compound & system & theory & remark & result \\
\hline
freestanding (110)-oriented ZrO$_2$ thin film 8 cation layers thick, cut from the ferroelectric orthorhombic Pca2_1 phase & c as the polar axis, 1 O removed from each side per 37 Å² cell, 2 Cl added for every O removed & r²SCAN+rVV10 & not checked against measurements; the k-mesh can miss a band edge & mean IE of the two faces 8.34 eV; average electron affinity (EA) of the top and bottom surfaces 4.41 eV; calculated bandgap (counting any surface states) 3.9 eV \\
freestanding (111)-oriented HfO$_2$ thin film 5 cation layers thick, cut from the ferroelectric orthorhombic Pca2_1 phase & polar axis ∥ c, H$_2$O adsorbed on both sides (1 per side per 45 Å² cell), the positive side losing 1 H⁺ per cell to the negative side & r²SCAN+rVV10 & the same calculation in HSE06 missed its lab check; sensitive to the arrangement of H; the k-mesh can miss a band edge & IE from the bulk valence band edge (P⁺ face) 7.02 eV; IP (bulk VBM, P⁻ surface) 6.38 eV \\
freestanding (111)-oriented Hf$_{0.5}$Zr$_{0.5}$O$_2$ thin film 5 cation layers thick, cut from the ferroelectric orthorhombic Pca2_1 phase & polar along c, Hf and Zr ordered in alternate layers, positive face with 4 adsorbed H$_2$O minus 1 H⁺, negative face with 4 adsorbed H$_2$O plus 1 H⁺, all per 45 Å² & one-shot HSE06 on r²SCAN+rVV10 orbitals and geometries & this method missed its lab check; some molecules are loosely bound and turn easily; sensitive to the arrangement of H; the k-mesh can miss a band edge & IE from the bulk valence band edge (P⁺ face) 6.67 eV; IP (bulk VBM, P⁻ surface) 5.99 eV \\